Calculated properties

RbCuF4 [I4/mcm] was studied in GGA-PBE, where its volumetric mass density equals 3.30 g cm⁻³, its decomposition energy ΔEd (compound minus competing phases) equals -68 meV per atom and its cohesive energy Ec equals 3.43 eV atom⁻¹.
LiTlAs2O6 [P-3] was studied in r2SCAN+rVV10, where its V/N equals 12.5 A^3/atom.
Within r²SCAN, TlGaO2 [P212121] is found to have a total magnetic moment per atom of 0.00 μB per atom.
Ag2BeBr4 [I-42m] was studied in HSE, where its calculated bandgap energy equals 3.74 eV.
Within HSE, Li4H(NH2)3 [P1] is found to have an optical permittivity ε_opt of 2.56, a lowest zone-centre optical mode frequency of 166 cm⁻¹ and a maximum zone-center phonon frequency with LO-TO splitting of 3548 cm⁻¹.
Li4ZnP2 [R3m] was studied in r²SCAN, where its ε_elec from r2SCAN equals 8.19.
Within the RPA on the volume (on PBEsol's orbitals), lithium nitrate (LiNO3) [R-3c] is found to have a RPA equilibrium volume of 9.50 A^3/atom.
magnesium metaborate (MgB2O4) [C2] was studied in PBE0, where its V/N equals 9.8 A^3/atom.
CuMn2F6 [P21/c] was studied in r²SCAN, where its volumetric mass density equals 4.30 g cm⁻³, its decomposition energy ΔEd (compound minus competing phases) equals 11 meV per atom and its cohesive energy Ec equals 4.28 eV atom⁻¹.
Ra3Ba5Pb4 [Pm] was studied in r2SCAN+rVV10, where its volumetric mass density equals 6.65 g cm⁻³, its decomposition energy ΔEd (compound minus competing phases) equals 20 meV per atom and its cohesive energy Ec equals 3.07 eV atom⁻¹.
Within Slack's formula on r2SCAN+rVV10's elastic constants, Ba2ZnSb2 [Ibam] is found to have a lattice thermal conductivity at 300 K from the Slack model of 2.3 W/(m K).
Mn2SnS4 [I-42m] was studied in GGA-PBEsol, where its calculated minimum direct energy gap equals 1.17 eV.
MgTaBO5 [C2/c] was studied in GGA-PBE, where its volumetric mass density equals 5.79 g cm⁻³ and its cohesive energy Ec equals 6.56 eV atom⁻¹.
Na2ZnH4 [P21/m] was studied in r²SCAN, where its volumetric mass density equals 2.11 g cm⁻³ and its cohesive energy Ec equals 2.08 eV atom⁻¹.
YCl3 [P63/m] was studied in r2SCAN+rVV10, where its total magnetic moment per atom equals 0.00 μB per atom.
Within r2SCAN+U, LiCo2AsO6 [C2/m] (no spin) is found to have a V/N of 10.0 A^3/atom.
Within GGA-PBE, TiPt [I41/amd] is found to have a ΔEf of -0.88 eV atom⁻¹.
Within GGA-PBE, YbAu4 [I4/m] is found to have a total magnetic moment per atom of 0.00 μB per atom.
Within r²SCAN, CeTl [Pm-3m] is found to have a volumetric mass density of 9.54 g cm⁻³ and a cohesive energy Ec of 3.45 eV atom⁻¹.
Within HSE, SrAgSb [P63/mmc] is found to have a calculated minimum direct energy gap of 0.89 eV.
Within r²SCAN, Cs2CeInCl6 [Fm-3m] is found to have a V/N of 38.3 A^3/atom.
yttrium oxide hydroxide (YO(OH)) [Pmn21] was studied in r²SCAN, where its ΔEf equals -2.83 eV atom⁻¹.
Within r²SCAN, KIrCl4F2 [C2/c] is found to have a volumetric mass density of 3.32 g cm⁻³ and a cohesive energy Ec of 3.23 eV atom⁻¹.
Within DD-RSH-CAM with spin-orbit coupling, NaZnP [P4/nmm] is found to have a calculated bandgap energy of 2.20 eV.